Computed values

compound & symmetry & case & method & remark & result \\
\hline
Al(CH3)3* on Al/Ni-terminated NiAl(110) bearing 1.2 pre-adsorbed 1-dimethylamino-2-propoxide (dmap) ligands per nm² & - & 1.64 nm² cell, dmap: 1-dimethylamino-2-propoxide & RPBE//rev-vdW-DF2 & the same calculation in rev-vdW-DF2 missed its lab check on clean surfaces; the layer rearranges into a lower form than its reference; the search may have missed a lower arrangement of the layer; the clean surface's cell may differ in width; it binds differently on the clean surface & ΔE_ads relative to the clean surface (positive = weaker adsorption) -0.02 eV \\
individual Zr atom on an uncovered MgO(100) substrate & - & - & transition-state theory on HSE06//r2SCAN+rVV10 with r2SCAN+rVV10's prefactor & the same calculation in r2SCAN+rVV10 missed its lab check on barriers; functionals disagree on its spin & hopping rate per path in the easiest direction at 25 °C 14 s⁻¹; hopping rate per path in the easiest direction at 100 °C 2500 s⁻¹; hopping rate per path in the easiest direction at 250 °C 900000 s⁻¹; hopping rate per path in the easiest direction at 400 °C 2.4e+07 s⁻¹ \\
β-Si3N4(0001) with NH2 and NH coverages of 6.0 and 6.0 nm⁻² & - & band of the Si-N stretch of NH2 bonded to Si (2 modes per cell) at the reacting site before the step N-H* + SiMe3Cl → N-SiMe2Cl* + CH4, simulation cell of 1.5 nm² & r2SCAN+rVV10 & such values missed their lab check in r2SCAN+rVV10 & min. harmonic freq. in the band 834 cm^-1; harmonic wavenumber of the highest mode in the band 842 cm^-1; harmonic vibrational frequency for an electric field normal to the surface 842 cm^-1; harmonic frequency ω as probed by a surface-parallel IR field 836 cm^-1 \\
zinc blende ZnO co-doped with 8.33% Na and 8.33% Y on the cation sites & - & zero stress, one Zn40Na4Y4O48 special quasirandom structure (SQS) & r2SCAN+rVV10 & - & mean q_B(Zn) 1.27 e; mean q_B(Y) 2.14 e; mean q_B(Na) 0.86 e; mean q_B(O) -1.31 e \\
cubic AlN & F-43m & substitutional Sc on the Al site at the (111) intrinsic stacking fault, in the q = 0 charge state & r2SCAN (VASP) & - & Q_Bader(Sc), site nearest the fault plane 1.9 e; distance from Sc on the site closest to the fault plane to its nearest N neighbor 2.042 Å; off-site shift Δr(Sc) at the site closest to the fault 0.04 Å; scandium Bader net charge away from the fault (bulk-like site) 1.8 e; shortest Sc–N bond length far from the fault 2.044 Å; off-center displacement of Sc far from the fault 0.00 Å \\
a-Al2O3/a-InGaZnO4 stack & - & O atom (bonded to 1 Ga at 1.84 Å, 1 Zn at 1.98 Å and 1 In at 2.04 Å; 2.6 Å from the defect's centre; 6.4 Å into the amorphous InGaZnO4 from the other interface) at an O vacancy with added F (charge +1; 6.3 Å into the amorphous InGaZnO4 from the interface) in a stack & PBEsol ΔSCF on HSE06 geometries & atoms' shifts narrowly missed their lab check; one small model of the interface & defect-induced shift in the O 1s binding energy of the same atom 0.65 eV; O 1s core-level shift in the initial-state approximation, with respect to the same atom in the absence of the defect 0.51 eV; final-state term of ΔE_B(O 1s) relative to the same atom in the defect-free model 0.14 eV \\
bixbyite O3Y2 & - & Ge–Al complex (Ge_Y–Al_Y), charge -1, on the Y site with 6 O at 2.25 to 2.33 Å and the Y site with 6 O at 2.28 Å, atom: O with 1 Al at 1.80 Å and 2 Y at 2.28 to 2.40 Å, 1.8 Å from the defect & HSE06 ΔSCF on r2SCAN geometries & such values missed their lab check & ΔBE(O 1s) vs. defect-free bulk -0.79 eV \\
baddeleyite (O2Zr) & - & vacancy–Mg complex (Vac_O–Mg_Zr), charge -1, spin 1/2, on the O site with 3 Zr at a mean 2.09 Å, about C1 symmetry, nucleus: Zr with 7 O at 2.06 to 2.27 Å, 3.4 Å from the atom with the most spin & HSE06 & not checked against measurements & e²qQ/h (⁹¹Zr) -25.6 MHz; electric field gradient asymmetry parameter 0.18 \\
first intermediate in the aqueous oxidation of the Si-Si bond of SiH2(OH)-SiH3 (a cluster model of silicon) by H2O2 with F⁻ & - & 3 further explicit waters, etchant at 1 mol/L, its parts already together, multistep oxidation; at this point: adduct & ωB97M-V/SMD//B3LYP-D4 & - & bond order (Wiberg) of the Si–Si linkage to the departing fragment 0.92; charge of the central Si in Knizia's intrinsic atomic orbital scheme 0.86 e; IAO charge q(Si) of the leaving atom 0.29 e \\
silylated SiO2 (α-cristobalite, (101) face) with 2.4 –OSi(CH₃)₃ and 2.4 residual OH per nm² & - & N atom (in a molecule with no bond to the surface; bonded to C and W; one of 2 alike) of intact adsorbed W(NtBu)2(NMe2)2, surface coverage 0.61 nm⁻² & PBEsol ΔSCF on r2SCAN+rVV10 geometries & not checked against measurements; one of several forms of this termination & core-level N 1s binding-energy shift (relative to N bonded to C and W in gaseous W(NtBu)2(NMe2)2) -0.80 eV \\
NH2/H-terminated Si(100)-(2×1) (one of each per dimer, all NH2 on the same side of the dimer row) & - & C atom (in C5H2F6O2; bonded to 3 F and C; one of 2 alike) of reacted hexafluoroacetylacetone (enol) (inserted into a surface Si-Si bond), surface coverage 0.85 nm⁻² & r2SCAN+rVV10 & other products may be lower & shortest C–F bond length 1.34 Å; longest C–F bond 1.35 Å; d(C–C) 1.51 Å; perpendicular height above the outermost heavy atom of the adsorbate-free substrate 2.4 Å \\
gas-phase ion-pair formation e⁻ + VCp(OH) → VCp⁺ + OH⁻ + e⁻ & - & - & CCSD(T)//ωB97X-D3(BJ) & not checked against measurements & thermochemical reaction threshold ΔE(0 K) 9.46 eV \\